single H2O inserted into amorphous In-Ga-Zn oxide (2:1:3 cation ratio) as an intact molecule or an OH pair, charge 0, as two hydroxyls, with O bonded to Zn at 1.92 Å, Zn at 2.01 Å, In at 2.25 Å, and O bonded to Zn at 1.92 Å, Zn at 2.06 Å, Zn at 2.20 Å
functional: r2SCAN
remark: a learned potential made the glass
harmonic wavenumber of the highest localised defect vibration (host immobilised): 3738 cm⁻¹
average net Bader charge on that O: -1.27 e